Formula	Space group	Functional	Result
Hf4Ga3Al	No. 25	r²SCAN	average net Bader charge per Hf atom 1.30 e; average net Bader charge per Ga atom -1.62 e; average net Bader charge per Al atom -0.36 e
Zr3Ir2PdIn2Al	No. 38	r²SCAN	V_zz(Pd) 8.18 ×10²¹ V/m²; η_Q(Pd) 0.07; Pd NQCC (absolute value) 131 MHz; highest-frequency Pd NQR line 39.1 MHz; V_zz(In) 9.17 ×10²¹ V/m²; η_Q(In) 0.40
Y10Mg3Ni	No. 194	r²SCAN	4d-projected electron count per Y site in the occupied bands 2.1; occupied Y 4d band centre relative to E_F -1.04 eV; 3d-projected electron count per Ni site in the occupied bands 8.8; occupied Ni 3d band centre relative to E_F -2.22 eV
Zr2Ta2Ru	No. 139	r²SCAN	average atomic basin volume of zirconium from Bader analysis 14.7 Å^3; average atomic basin volume of tantalum from Bader analysis 20.3 Å^3; average atomic basin volume of ruthenium from Bader analysis 23.1 Å^3